Calculated properties

MeOH adsorbed on bare diamond(100), with symmetric dimers (2×1), molecular adsorption, coverage 0.99 nm⁻² / r²SCAN+rVV10 (remark: a lower magnetic state wasn't used; at best metastable, as a reacted form is lower in r2SCAN+rVV10) / shortest adsorbate-surface O(ads)···C(surf) contact (non-bonded): 2.73 Å / largest change in C-H bond length on adsorption: 0.009 Å / largest change in C-O bond length on adsorption: 0.005 Å / largest change in O-H bond length on adsorption: 0.003 Å